First-principles data

We ran binary-encounter-Bethe (BEB) theory on G0W0 levels//ωB97X-D3(BJ) on gaseous Ru(dmpd)2 (name: bis(2,4-dimethylpentadienyl)ruthenium) (remark: not checked against measurements) and found that its total electron-impact ionization cross section Q$_{ion}$(8 eV) is 0.264 Å², its total electron-impact ionization cross section Q$_{ion}$(10 eV) is 2.15 Å², its total electron-impact ionization cross section Q$_{ion}$(12 eV) is 4.58 Å², its total electron-impact ionization cross section Q$_{ion}$(15 eV) is 9.70 Å², its total electron-impact ionization cross section Q$_{ion}$(20 eV) is 19.9 Å² and its total electron-impact ionization cross section Q$_{ion}$(30 eV) is 33.9 Å².

When Sr$_\text{Mg}$ in MgO (magnesia) (charge state q = 0) is calculated with HSE06 (partly with r2SCAN force constants) + T-matrix (remark: not checked against measurements), the lowest resonant phonon-scattering frequency, sharp or broad, from the scattering phase shifts is 5.1 THz.

When Fe$_\text{Ti}$ in Ti$_{2}$AlC (space group P6$_{3}$/mmc, No. 194) is calculated with RPBE on r2SCAN geometries (remark: not checked against measurements), the solution energy of Fe relative to bulk Fe and bulk Ti is 1.89 eV.

When the ligand transfer F* + Ga(NMe2)3 → NMe2* + GaF(NMe2)2, which hands NMe2 to a top Zr atom (originally bonded to 6 F) on ($\bar{1}$11) surface of β-ZrF$_{4}$ (surface unit cell of 1.80 nm²) is calculated with r2SCAN+rVV10, the new nitrogen–zirconium bond length in the product is 1.97 Å.